Computed values

AgPoTl (#62) by r2SCAN+rVV10 → density 9.84 g/cm³, energy above competing phases 12 meV/atom, cohesive energy 2.79 eV/atom
B2O7Si2 (#5), spin-paired calculation by r2SCAN → formation energy -2.79 eV/atom
Cl4S (#13) by r2SCAN+D4 → formation energy -0.23 eV/atom
ordered MnSe0.5S0.5 (#187) by a study of an altermagnet's splitting in HSE06 (with r2SCAN's k-mesh correction) (remark: from a coarse k-mesh) → mean altermagnetic splitting in HSE06 0.262 eV
LaPt2Si2 (#129) by r2SCAN → volume 18.3 Å³/atom
K2Mg(CO3)2 (R-3m) by PBE0 → volume 12.2 Å³/atom
ordered Hf0.5Zr0.5O2 (#166) by r2SCAN → density 8.48 g/cm³, cohesive energy 7.61 eV/atom
Br2Pb (#14) by HSEsol → formation energy -0.98 eV/atom; vs expt.: Br2Pb (PbCl2 type, Pnma): formation enthalpy = -66.2 kcal/mol (298 K)
Mg2Ru3TaO12 (I41md) by r2SCAN → formation energy -1.87 eV/atom
Fe2O6ThU (#26) by r2SCAN+U → net magnetic moment 0.20 μB/atom
Co3Ge2Na3O10 (#12) by r2SCAN → net magnetic moment 0.00 μB/atom
AgCrF6Na (#15) by r2SCAN+U → density 4.22 g/cm³, states at Fermi level 0.178 per eV per atom
AgCuF6Tl2 (#225) by HSE06 → formation energy -1.62 eV/atom
Ag2YScO4 (C2/m) by PBE → volume 15.5 Å³/atom
Li3Fe2(PO4)3 (R-3) by r2SCAN+U → density 3.07 g/cm³, energy above competing phases 6 meV/atom
Co4GeMn3 (#139) by r2SCAN → density 8.55 g/cm³, cohesive energy 4.25 eV/atom, states at Fermi level 0.63 per eV per atom